Relaxed structures from a DFT study of an O vacancy near the interface of SiO2 on Ge(001)

They can include metastable forms and reference structures, such as a clean host or a free molecule. Learned potentials proposed many of the starting structures, and made any amorphous part.

A periodic cell (Ge96H4O70Si30, charge +2), relaxed in HSE06:
200
Lattice="11.3532 0 0 0 11.3532 0 -0.0758 -0.4005 28.642" pbc="T T T"
O 11.267 5.683 0.299
O 5.537 11.155 0.388
Ge 9.841 10.121 0.588
Ge 6.88 6.947 0.824
Ge 10.225 4.407 0.931
Ge 6.595 1.047 1.02
Ge 3.599 3.695 1.022
Ge 1.092 6.824 0.968
Ge 1.946 1.873 1.108
Ge 4.418 9.996 1.119
Ge 11.165 8.577 2.102
Ge 8.388 5.523 2.16
Ge 8.433 11.28 2.213
Ge 5.429 2.743 2.32
Ge 0.015 2.762 2.316
Ge 2.67 5.529 2.322
Ge 5.618 8.356 2.392
Ge 2.782 11.304 2.367
Ge 9.844 1.343 3.645
Ge 6.986 4.125 3.636
Ge 9.8 7.055 3.569
Ge 1.278 9.837 3.637
Ge 4.132 6.93 3.71
Ge 7.087 9.811 3.719
Ge 4.189 1.276 3.85
Ge 1.306 4.18 3.835
Ge 8.405 2.725 5.079
Ge 5.578 5.524 5.102
Ge 11.189 5.636 5.097
Ge 2.694 8.392 5.07
Ge 8.455 8.379 5.13
Ge 11.235 11.242 5.082
Ge 2.74 2.722 5.197
Ge 5.633 11.194 5.166
Ge 1.291 1.283 6.54
Ge 9.8 4.169 6.505
Ge 1.295 6.992 6.539
Ge 6.99 6.958 6.512
Ge 4.134 9.778 6.513
Ge 9.858 9.807 6.542
Ge 7.032 1.292 6.551
Ge 4.183 4.127 6.574
Ge 11.226 2.728 7.916
Ge 2.727 5.548 7.943
Ge 5.551 8.355 7.921
Ge 2.714 11.201 7.936
Ge 5.588 2.687 7.975
Ge 8.388 5.544 7.954
Ge 11.253 8.394 7.985
Ge 8.429 11.21 7.957
Ge 6.967 9.776 9.336
Ge 4.142 1.248 9.362
Ge 9.841 1.294 9.35
Ge 1.311 4.107 9.358
Ge 7.004 4.109 9.39
Ge 4.152 6.949 9.368
Ge 9.814 6.95 9.383
Ge 1.315 9.806 9.403
Ge 11.237 -0.105 10.794
Ge 2.717 2.658 10.779
Ge 8.417 2.663 10.787
Ge 5.562 5.515 10.784
Ge 11.244 5.51 10.78
Ge 2.743 8.367 10.783
Ge 8.371 8.377 10.777
Ge 5.548 11.166 10.773
Ge 6.985 1.214 12.174
Ge 9.858 4.046 12.204
Ge 4.161 4.057 12.181
Ge 1.32 6.943 12.171
Ge 6.963 6.945 12.208
Ge 4.143 9.764 12.238
Ge 9.767 9.843 12.172
Ge 1.311 1.262 12.261
Ge 8.41 5.48 13.538
Ge 11.224 8.43 13.491
Ge 5.588 2.61 13.588
Ge 2.738 5.475 13.559
Ge 8.333 -0.17 13.687
Ge 11.236 2.643 13.715
Ge 5.522 8.321 13.671
Ge 2.707 11.154 13.676
Ge 9.872 6.924 14.842
Ge 7.031 4.04 14.957
Ge 4.147 1.23 15.059
Ge 9.765 1.222 15.145
Ge 1.306 4.153 15.069
Ge 4.071 6.898 15.06
Ge 1.278 9.705 15.069
Ge 6.922 9.702 15.132
Ge 0.362 6.12 16.203
Ge 3.012 2.956 16.341
Ge 5.411 5.248 16.285
Ge 2.191 7.818 16.318
Ge 8.627 8.376 16.31
Ge 8.722 3.039 16.408
Ge 10.927 10.83 16.441
Ge 5.519 -0.174 16.522
H 9.81 4.098 16.589
O 4.233 4.1 16.913
O 9.883 9.472 16.857
O 6.744 0.795 17.377
O 6.275 5.613 17.805
O 10.96 5.916 17.819
O 8.145 7.54 17.806
H 2.5 8.158 17.775
O 4.575 10.477 17.885
O 2.533 2.4 17.969
O 5.591 8.098 17.995
O 11.266 -0.016 18.115
O 8.229 2.762 18.111
Si 6.745 7.028 18.404
Si 7.114 1.734 18.623
O 1.646 4.735 18.863
Si 5.177 9.371 18.895
O 5.782 2.463 19.203
Si 2.418 3.378 19.229
Si 0.365 5.656 19.206
O 9.107 10.276 19.409
Si 10.632 10.826 19.502
O 6.499 9.911 19.636
O 0.865 7.06 19.839
O 7.589 0.925 19.944
O 3.787 3.903 19.953
O 6.792 6.971 20.04
O 4.172 8.867 20.043
O 0.07 9.571 20.112
O 10.798 4.839 20.243
Si 7.771 10.691 20.177
Si 5.237 3.414 20.327
O 1.725 2.525 20.423
O 10.668 0.732 20.523
O 6.177 4.565 20.823
Si 0.661 8.3 20.844
Si 6.984 5.894 21.212
O 9.364 2.933 21.341
O 8.522 5.488 21.284
Si 9.768 4.505 21.418
Si 3.584 8.309 21.418
O 3.573 6.675 21.522
O 2.063 8.8 21.476
Si 10.3 1.669 21.763
O 7.886 10.451 21.78
O 5.019 2.6 21.869
Si 1.553 3.016 21.941
O 1.761 4.638 21.942
O 11.189 7.735 22.132
O 0.227 2.336 22.482
Si 2.766 5.743 22.57
O 6.468 6.365 22.68
O 4.362 8.887 22.72
O 4.822 0.084 22.814
O 9.647 0.744 22.919
O 10.434 4.774 22.872
Si 8.226 0.04 23.04
Si 5.615 1.44 22.994
O 2.679 2.494 22.998
O 7.173 1.305 23.058
Si 4.048 3.249 23.241
O 3.92 4.825 23.342
O 1.91 6.687 23.546
Si 0.512 7.541 23.597
Si 4.394 10.142 23.725
O 5.025 2.393 24.207
O 8.432 5.701 24.245
Si 7.052 6.506 24.183
O 0.767 9.005 24.19
Si 10.002 5.394 24.285
O 2.971 10.46 24.392
O 8.053 10.573 24.402
O 7.289 8.058 24.474
O 10.85 6.732 24.553
O 5.532 9.967 24.866
Si 7.068 9.508 25.121
Si 1.772 9.732 25.208
O 6.135 5.863 25.385
O 10.243 4.336 25.5
O 8.286 2.57 26.006
O 2.449 8.597 26.14
O 0.906 10.768 26.095
H 9.498 7.991 26.547
Si 9.219 3.83 26.617
O 7.465 9.476 26.683
O 5.94 3.555 26.76
Si 6.482 5.145 26.796
Si 6.993 2.386 26.898
O 8.094 4.964 26.964
Si 8.568 8.598 27.524
Si 2.418 8.418 27.745
Si 0.803 10.953 27.71
O 6.917 1.269 27.945
O 9.771 3.241 27.989
O 1.602 0.953 28.06
O 5.856 5.773 28.128
O 1.805 6.983 28.121
H 3.846 3.589 28.204
O 3.891 8.634 28.344
O 10.693 -0.334 28.383
O 7.872 7.483 28.43
O 1.481 9.61 28.357

A periodic cell (Ge96H4O70Si30, charge +2), relaxed in HSE06:
200
Lattice="11.3532 0 0 0 11.3532 0 -0.0758 -0.4005 28.642" pbc="T T T"
O 11.297 5.697 0.279
O 5.601 11.281 0.316
Ge 9.774 10.062 0.616
Ge 6.928 6.93 0.74
Ge 10.293 4.382 0.899
Ge 6.623 1.167 1.046
Ge 3.604 3.679 1.026
Ge 1.121 6.828 0.975
Ge 4.504 10.088 1.043
Ge 1.944 1.861 1.106
Ge 8.417 5.502 2.108
Ge 11.171 8.566 2.105
Ge 8.434 -0.026 2.214
Ge 0.052 2.771 2.343
Ge 2.693 5.527 2.32
Ge 5.684 8.406 2.303
Ge 2.824 11.307 2.344
Ge 5.404 2.755 2.387
Ge 7 4.146 3.63
Ge 4.182 6.965 3.647
Ge 9.806 7.037 3.555
Ge 1.304 9.846 3.612
Ge 9.867 1.356 3.651
Ge 7.108 9.836 3.707
Ge 4.174 1.277 3.88
Ge 1.336 4.194 3.852
Ge 2.725 8.399 5.037
Ge 8.418 2.739 5.074
Ge 5.603 5.562 5.082
Ge 11.2 5.64 5.098
Ge 8.466 8.384 5.111
Ge 11.264 11.25 5.074
Ge 2.743 2.727 5.223
Ge 5.639 11.194 5.168
Ge 7.044 1.299 6.543
Ge 9.811 4.175 6.507
Ge 1.319 7.002 6.52
Ge 7.004 6.977 6.513
Ge 4.143 9.78 6.511
Ge 9.878 9.809 6.524
Ge 1.295 1.289 6.556
Ge 4.206 4.149 6.559
Ge 11.228 2.733 7.925
Ge 2.741 5.556 7.935
Ge 5.56 8.363 7.924
Ge 2.725 11.204 7.938
Ge 8.443 11.212 7.944
Ge 5.603 2.7 7.965
Ge 8.398 5.554 7.951
Ge 11.273 8.4 7.973
Ge 6.979 9.785 9.333
Ge 4.155 1.258 9.356
Ge 9.844 1.296 9.352
Ge 1.324 4.114 9.354
Ge 7.014 4.117 9.389
Ge 4.16 6.954 9.368
Ge 9.83 6.957 9.376
Ge 1.324 9.811 9.403
Ge 11.242 -0.103 10.794
Ge 2.727 2.662 10.777
Ge 8.421 2.665 10.787
Ge 5.568 5.518 10.784
Ge 11.253 5.513 10.779
Ge 2.749 8.371 10.785
Ge 8.381 8.38 10.774
Ge 5.559 11.175 10.772
Ge 6.991 1.22 12.181
Ge 9.864 4.048 12.203
Ge 4.167 4.061 12.182
Ge 1.323 6.949 12.174
Ge 6.971 6.948 12.208
Ge 4.152 9.769 12.236
Ge 9.772 9.846 12.174
Ge 1.318 1.265 12.257
Ge 8.412 5.478 13.54
Ge 11.224 8.431 13.496
Ge 5.592 2.615 13.594
Ge 2.742 5.479 13.559
Ge 8.338 -0.17 13.691
Ge 11.241 2.641 13.714
Ge 5.528 8.325 13.673
Ge 2.71 11.155 13.674
Ge 9.866 6.926 14.846
Ge 7.036 4.039 14.969
Ge 4.146 1.233 15.058
Ge 1.304 4.158 15.063
Ge 4.076 6.898 15.063
Ge 1.284 9.703 15.07
Ge 6.925 9.706 15.141
Ge 9.776 1.215 15.151
Ge 0.354 6.12 16.205
Ge 3.008 2.962 16.333
Ge 5.413 5.25 16.295
Ge 2.19 7.813 16.321
Ge 8.622 8.372 16.325
Ge 8.731 3.028 16.414
Ge 5.511 -0.172 16.525
Ge 10.935 10.819 16.453
H 9.819 4.088 16.595
O 4.223 4.108 16.913
O 9.899 9.451 16.859
O 6.726 0.804 17.384
O 6.269 5.616 17.823
O 10.932 5.916 17.814
O 8.131 7.549 17.828
H 2.496 8.155 17.779
O 4.562 10.478 17.884
O 2.509 2.406 17.955
O 5.574 8.097 18.01
O 11.277 -0.046 18.133
O 8.254 2.737 18.119
Si 6.731 7.032 18.425
Si 7.103 1.746 18.625
O 1.607 4.736 18.863
Si 5.15 9.372 18.902
O 5.788 2.527 19.172
Si 2.385 3.379 19.218
Si 0.328 5.658 19.206
O 9.057 10.313 19.366
Si 10.594 10.82 19.505
O 6.462 9.908 19.663
O 0.826 7.063 19.836
O 3.752 3.899 19.944
O 7.525 0.933 19.963
O 4.128 8.87 20.037
O 6.769 6.976 20.063
O -0.022 9.553 20.159
Si 7.738 10.7 20.178
Si 5.207 3.426 20.32
O 10.756 4.852 20.252
O 1.681 2.524 20.404
O 10.629 0.73 20.523
O 6.107 4.589 20.866
Si 0.615 8.287 20.86
Si 6.944 5.901 21.24
O 9.328 2.929 21.332
O 8.478 5.478 21.308
Si 9.728 4.499 21.423
Si 3.543 8.306 21.411
O 3.536 6.671 21.507
O 2.021 8.798 21.473
Si 10.265 1.668 21.762
O 4.981 2.571 21.832
O 7.898 10.446 21.775
Si 1.517 3.016 21.922
O 1.723 4.638 21.934
O 11.168 7.692 22.151
O 0.191 2.346 22.473
Si 2.744 5.731 22.557
O 6.457 6.372 22.722
O 4.325 8.869 22.716
O 4.808 0.054 22.798
O 9.625 0.754 22.931
O 10.378 4.756 22.891
Si 8.202 0.047 23.037
O 7.147 1.305 23.009
Si 5.587 1.421 22.969
O 2.641 2.483 22.97
Si 4.018 3.225 23.209
O 3.901 4.804 23.312
O 1.904 6.669 23.555
Si 0.502 7.513 23.612
Si 4.366 10.127 23.72
O 4.983 2.366 24.169
Si 7.047 6.531 24.218
O 0.742 8.981 24.196
Si 9.973 5.379 24.305
O 8.408 5.702 24.329
O 2.94 10.449 24.381
O 8.011 10.592 24.402
O 7.298 8.079 24.488
O 10.852 6.692 24.578
O 5.495 9.942 24.867
Si 7.039 9.528 25.133
Si 1.749 9.719 25.206
O 10.183 4.319 25.524
O 6.159 5.909 25.455
O 8.317 2.369 25.994
O 2.427 8.583 26.137
O 0.886 10.751 26.096
H 9.576 8.142 26.499
O 5.742 3.507 26.552
Si 9.288 3.573 26.596
O 7.439 9.485 26.696
Si 6.303 5.049 26.802
Si 7.059 2.673 26.982
O 7.857 4.377 27.167
Si 8.55 8.562 27.479
Si 2.452 8.445 27.747
Si 0.753 10.918 27.711
O 9.976 3.146 27.953
O 1.5 0.943 28.079
O 7.868 7.235 28.095
O 6.981 1.684 28.173
H 3.88 3.555 28.213
O 5.784 5.664 28.177
O 1.907 6.996 28.171
O 3.942 8.74 28.268
O 10.619 10.909 28.329
O 1.484 9.608 28.368

A periodic cell (Ge96H4O70Si30, charge +1, net moment 1 μB), relaxed in HSE06:
200
Lattice="11.3532 0 0 0 11.3532 0 -0.0758 -0.4005 28.642" pbc="T T T"
O 11.306 5.702 0.317
O 5.606 11.242 0.344
Ge 9.83 10.133 0.597
Ge 6.894 6.899 0.781
Ge 10.254 4.394 0.874
Ge 6.675 1.139 1.002
Ge 3.645 3.701 1.034
Ge 1.124 6.831 0.999
Ge 1.98 1.885 1.11
Ge 4.508 10.064 1.069
Ge 8.42 5.507 2.128
Ge 11.175 8.587 2.101
Ge 8.434 11.301 2.228
Ge 0.036 2.772 2.3
Ge 2.698 5.524 2.339
Ge 5.653 8.361 2.336
Ge 5.452 2.735 2.351
Ge 2.834 11.314 2.353
Ge 9.873 1.348 3.641
Ge 7.01 4.138 3.63
Ge 9.811 7.046 3.554
Ge 1.31 9.851 3.618
Ge 4.163 6.957 3.689
Ge 7.106 9.804 3.706
Ge 1.322 4.175 3.836
Ge 4.205 1.285 3.866
Ge 8.428 2.732 5.071
Ge 5.606 5.546 5.09
Ge 11.203 5.638 5.089
Ge 2.715 8.401 5.058
Ge 8.47 8.375 5.119
Ge 11.267 11.252 5.075
Ge 2.751 2.722 5.206
Ge 5.651 11.187 5.16
Ge 7.051 1.293 6.539
Ge 9.816 4.173 6.503
Ge 1.312 6.996 6.527
Ge 7.009 6.966 6.516
Ge 4.149 9.783 6.512
Ge 9.879 9.809 6.525
Ge 1.306 1.288 6.551
Ge 4.203 4.141 6.559
Ge 11.236 2.733 7.919
Ge 2.743 5.554 7.936
Ge 5.565 8.36 7.922
Ge 2.731 11.203 7.939
Ge 8.447 11.211 7.946
Ge 5.605 2.693 7.962
Ge 8.403 5.547 7.953
Ge 11.269 8.397 7.976
Ge 9.85 1.296 9.349
Ge 6.983 9.783 9.332
Ge 4.158 1.256 9.358
Ge 1.326 4.113 9.354
Ge 7.015 4.111 9.387
Ge 4.163 6.954 9.367
Ge 9.829 6.955 9.38
Ge 1.326 9.808 9.401
Ge 11.246 -0.103 10.792
Ge 2.729 2.662 10.777
Ge 8.425 2.663 10.786
Ge 5.571 5.517 10.781
Ge 11.256 5.513 10.78
Ge 2.751 8.37 10.785
Ge 8.382 8.38 10.776
Ge 5.562 11.172 10.772
Ge 6.994 1.219 12.18
Ge 9.867 4.048 12.203
Ge 4.169 4.063 12.181
Ge 1.325 6.949 12.175
Ge 6.972 6.947 12.206
Ge 4.154 9.769 12.236
Ge 9.775 9.846 12.173
Ge 1.319 1.265 12.258
Ge 8.416 5.479 13.537
Ge 11.226 8.432 13.498
Ge 5.593 2.616 13.59
Ge 2.745 5.48 13.561
Ge 8.342 -0.169 13.691
Ge 11.242 2.642 13.717
Ge 5.53 8.325 13.673
Ge 2.712 11.157 13.673
Ge 9.867 6.927 14.848
Ge 7.036 4.043 14.962
Ge 4.145 1.238 15.056
Ge 1.307 4.159 15.066
Ge 4.077 6.902 15.063
Ge 1.285 9.707 15.071
Ge 6.928 9.708 15.137
Ge 9.774 1.219 15.155
Ge 0.357 6.122 16.206
Ge 3.011 2.966 16.341
Ge 5.418 5.255 16.291
Ge 2.192 7.817 16.321
Ge 8.623 8.374 16.326
Ge 8.724 3.035 16.413
Ge 5.513 -0.17 16.515
Ge 10.937 10.823 16.454
H 9.814 4.093 16.597
O 4.231 4.112 16.911
O 9.907 9.449 16.851
O 6.724 0.808 17.375
O 6.28 5.621 17.811
O 10.94 5.92 17.814
O 8.131 7.56 17.832
H 2.496 8.154 17.78
O 4.555 10.475 17.863
O 2.515 2.417 17.964
O 5.572 8.096 18.005
O 11.277 -0.042 18.134
O 8.228 2.756 18.113
Si 6.732 7.036 18.427
Si 7.088 1.752 18.621
O 1.622 4.751 18.86
Si 5.144 9.375 18.89
O 5.761 2.508 19.17
Si 2.389 3.39 19.228
Si 0.33 5.657 19.211
O 9.049 10.326 19.348
Si 10.587 10.826 19.506
O 6.458 9.921 19.638
O 0.81 7.064 19.85
O 7.525 0.944 19.953
O 3.757 3.902 19.957
O 4.118 8.886 20.023
O 6.765 6.978 20.061
O 10.758 4.827 20.231
O -0.041 9.551 20.153
Si 7.732 10.71 20.166
Si 5.211 3.417 20.331
O 1.676 2.537 20.406
O 10.623 0.734 20.521
O 6.136 4.579 20.83
Si 0.602 8.294 20.87
Si 6.954 5.897 21.239
O 9.329 2.929 21.343
O 8.492 5.482 21.275
Si 9.738 4.502 21.424
Si 3.532 8.327 21.402
O 3.518 6.692 21.485
O 2.01 8.823 21.458
Si 10.262 1.666 21.772
O 4.994 2.582 21.848
O 7.886 10.449 21.757
Si 1.512 3.028 21.928
O 1.718 4.65 21.921
O 11.158 7.713 22.163
O 0.198 2.33 22.475
Si 2.734 5.752 22.543
O 6.444 6.356 22.706
O 4.319 8.897 22.696
O 4.791 0.083 22.844
O 9.62 0.733 22.924
O 10.419 4.767 22.865
Si 8.195 0.028 23.038
O 7.145 1.291 23.03
Si 5.588 1.44 23.017
O 2.647 2.508 22.969
Si 4.021 3.258 23.209
O 3.898 4.835 23.287
O 1.899 6.69 23.54
Si 0.482 7.508 23.63
Si 4.361 10.129 23.734
O 4.983 2.419 24.186
O 8.429 5.694 24.222
Si 7.03 6.46 24.225
O 0.725 8.975 24.224
Si 9.983 5.336 24.309
O 2.929 10.433 24.391
O 8.011 10.528 24.372
O 7.253 8.018 24.523
O 10.853 6.668 24.585
O 5.491 9.916 24.868
Si 7.033 9.483 25.131
Si 1.743 9.708 25.227
O 6.139 5.78 25.406
O 10.201 4.254 25.482
O 8.28 2.487 25.998
O 0.893 10.751 26.12
O 2.428 8.575 26.153
H 9.502 8.015 26.546
Si 9.167 3.71 26.608
Si 6.846 2.067 26.686
O 5.954 3.456 26.733
O 7.454 9.485 26.688
Si 6.496 4.988 26.803
O 8.116 4.911 26.973
Si 8.56 8.606 27.522
Si 0.817 10.95 27.736
Si 2.46 8.435 27.763
O 9.888 3.219 27.952
O 1.628 0.947 28.069
O 5.88 5.702 28.121
O 7.179 1.534 28.174
H 3.912 3.601 28.223
O 1.904 6.993 28.19
O 3.948 8.721 28.29
O 10.718 -0.33 28.427
O 7.879 7.492 28.436
O 1.503 9.609 28.38

A periodic cell (Ge96H4O70Si30), relaxed in HSE06:
200
Lattice="11.3532 0 0 0 11.3532 0 -0.0758 -0.4005 28.642" pbc="T T T"
O 8.066 7.879 0.008
O 11.278 5.679 0.388
O 5.567 11.132 0.379
Ge 9.851 10.082 0.634
Ge 6.902 6.845 0.819
Ge 6.652 1.075 0.869
Ge 10.237 4.352 0.904
Ge 3.62 3.678 1.027
Ge 1.984 1.826 1.1
Ge 1.099 6.761 1.135
Ge 4.452 9.972 1.072
Ge 8.409 5.452 2.169
Ge 11.164 8.555 2.164
Ge 8.399 11.271 2.188
Ge 0.035 2.716 2.297
Ge 5.472 2.697 2.273
Ge 5.62 8.293 2.343
Ge 2.682 5.446 2.417
Ge 2.825 11.264 2.37
Ge 9.854 1.3 3.624
Ge 6.995 4.08 3.637
Ge 9.799 7.008 3.584
Ge 4.152 6.908 3.724
Ge 1.307 9.821 3.657
Ge 7.077 9.775 3.683
Ge 4.232 1.257 3.83
Ge 1.302 4.098 3.876
Ge 8.431 2.696 5.074
Ge 5.61 5.506 5.106
Ge 11.203 5.604 5.108
Ge 2.72 8.376 5.085
Ge 8.456 8.364 5.116
Ge 11.256 11.232 5.087
Ge 2.775 2.674 5.209
Ge 5.657 11.168 5.156
Ge 7.054 1.272 6.546
Ge 9.812 4.151 6.513
Ge 1.313 6.974 6.541
Ge 7.011 6.95 6.518
Ge 4.159 9.773 6.521
Ge 9.87 9.792 6.531
Ge 1.315 1.264 6.556
Ge 4.202 4.115 6.571
Ge 11.257 2.732 7.921
Ge 2.755 5.544 7.947
Ge 5.581 8.356 7.927
Ge 5.619 2.686 7.971
Ge 8.414 5.546 7.961
Ge 11.273 8.392 7.98
Ge 2.743 11.196 7.951
Ge 8.456 11.205 7.957
Ge 9.865 1.304 9.345
Ge 6.996 9.783 9.345
Ge 4.174 1.259 9.367
Ge 1.338 4.117 9.368
Ge 7.022 4.121 9.393
Ge 4.179 6.956 9.368
Ge 9.841 6.958 9.39
Ge 1.335 9.809 9.403
Ge 11.267 -0.083 10.788
Ge 2.756 2.679 10.787
Ge 8.45 2.686 10.78
Ge 5.589 5.536 10.796
Ge 11.281 5.535 10.794
Ge 2.777 8.386 10.778
Ge 8.404 8.393 10.789
Ge 5.587 11.188 10.784
Ge 7.027 1.251 12.18
Ge 4.19 4.086 12.199
Ge 9.88 4.077 12.205
Ge 1.365 6.979 12.18
Ge 6.986 6.976 12.224
Ge 4.168 9.792 12.238
Ge 9.802 9.875 12.172
Ge 1.339 1.289 12.255
Ge 8.436 5.511 13.55
Ge 11.279 8.485 13.49
Ge 5.629 2.644 13.599
Ge 2.781 5.525 13.58
Ge 2.73 -0.168 13.674
Ge 8.39 -0.119 13.689
Ge 11.279 2.69 13.706
Ge 5.555 8.378 13.688
Ge 9.909 6.986 14.81
Ge 4.166 1.267 15.044
Ge 7.064 4.072 14.983
Ge 9.836 1.27 15.148
Ge 1.323 4.215 15.068
Ge 4.122 6.947 15.088
Ge 1.315 9.754 15.102
Ge 6.953 9.795 15.131
Ge 0.365 6.182 16.214
Ge 3.027 3.004 16.308
Ge 5.472 5.308 16.325
Ge 2.222 7.853 16.339
Ge 8.673 8.467 16.252
Ge 8.784 3.072 16.404
Ge 5.533 -0.099 16.541
H 9.87 4.143 16.541
Ge 10.99 10.909 16.506
O 9.9 9.572 16.831
O 4.22 4.187 16.859
O 6.634 1.01 17.364
O 8.229 7.646 17.737
O 6.422 5.697 17.779
O 10.886 6.068 17.788
H 2.524 8.188 17.798
O 4.613 10.456 17.849
O 2.443 2.354 17.855
O 8.372 2.737 18.098
O 11.291 -0.006 18.202
O 5.673 8.1 18.163
Si 6.91 7.086 18.455
Si 7.06 1.95 18.611
O 1.283 4.524 18.762
O 5.894 2.972 19.012
Si 5.184 9.414 18.957
Si 2.252 3.301 19.147
Si 0.187 5.619 19.192
O 8.998 10.574 19.401
Si 10.598 10.758 19.547
O 3.608 3.985 19.651
O 6.453 10.016 19.723
O 0.881 6.906 19.893
O 11.146 9.286 19.908
O 7.336 1.112 19.955
O 7.274 7.018 20.049
O 4.087 8.964 20.033
Si 5.096 3.742 20.16
O 10.447 4.953 20.158
Si 7.667 10.917 20.229
O 1.683 2.441 20.389
O 5.652 5.196 20.499
O 10.905 0.419 20.766
Si 0.561 8.212 20.795
O 9.596 2.663 21.225
Si 6.923 5.89 21.166
O 8.126 4.833 21.303
Si 9.625 4.274 21.358
Si 3.454 8.492 21.433
O 1.901 8.92 21.368
O 5.097 2.964 21.578
O 3.452 6.867 21.581
O 7.845 10.674 21.809
Si 10.483 1.48 21.899
Si 1.664 2.943 21.931
O 1.746 4.59 21.854
O 11.107 7.685 22.104
Si 2.727 5.738 22.507
O 0.397 2.206 22.585
O 4.233 9.252 22.638
O 6.528 6.407 22.657
O 2.904 2.47 22.837
O 10.346 4.62 22.77
Si 4.286 3.3 22.939
O 9.691 0.687 23.068
Si 8.192 0.106 23.176
O 3.924 4.87 23.168
O 7.208 1.357 23.42
O 1.792 6.59 23.518
Si 0.395 7.421 23.573
O 4.939 0.234 23.897
Si 4.4 10.076 24.029
O 5.157 2.817 24.18
Si 9.945 5.176 24.227
O 8.358 5.366 24.169
Si 7.099 6.346 24.179
O 0.653 8.871 24.224
Si 5.929 1.414 24.42
O 7.955 10.429 24.402
O 10.707 6.578 24.466
O 7.599 7.835 24.524
O 2.938 10.203 24.68
O 5.526 9.353 24.956
Si 7.135 9.244 25.133
Si 1.637 9.51 25.315
O 6.161 5.782 25.395
O 10.247 4.184 25.47
O 8.312 2.474 26.022
O 2.187 8.308 26.246
O 0.786 10.572 26.199
Si 6.81 2.05 26.515
Si 9.192 3.701 26.606
H 9.609 7.775 26.679
O 7.563 9.277 26.698
O 6.008 3.46 26.813
Si 6.534 4.995 26.785
O 8.16 4.927 26.957
Si 8.661 8.462 27.579
Si 2.4 8.312 27.837
Si 0.804 10.846 27.797
O 6.981 1.224 27.885
O 9.878 3.205 27.974
O 1.671 0.826 28.072
O 5.926 5.747 28.092
H 3.858 3.637 28.223
O 3.903 8.708 28.241
O 1.981 6.872 28.387
O 1.446 9.49 28.466
O 10.745 -0.338 28.554
